Task: estimate the DFT (r2SCAN) result for interstitial Sr in amorphous AlN (charge q = +2, average of all cells) (remark: a learned potential made the glass).
Answer: Bader charge of strontium (Sr) at the saddle point of the diffusion hop 1.40 e, N↑ − N↓ at the saddle point of migration 0.0 μB, d_min(Sr–X), X = any atom, migration saddle point 2.34 Å and saddle-point strain energy of the amorphous network during migration 5.96 eV

Q: What does DFT (r2SCAN) give for Sr replacing La adjacent to Y replacing La in A-type La₂O₃ (charge -1, atom: Sr with 7 O at 2.44 to 2.90 Å, part of the defect)?
A: The QTAIM atomic charge of Sr in the ground state is 1.57 e.